cubic CsRb$_{2}$ScF$_{6}$ [Fm$\bar{3}$m]; SevenNet-0 (machine-learned potential) (remark: doubtful: the cell and its end members may not have kept one structure); ΔH$_{mix}$ relative to Cs$_{3}$ScF$_{6}$ (Fm$\bar{3}$m) and Rb$_{3}$ScF$_{6}$ (Fm$\bar{3}$m) 37.36 meV atom⁻¹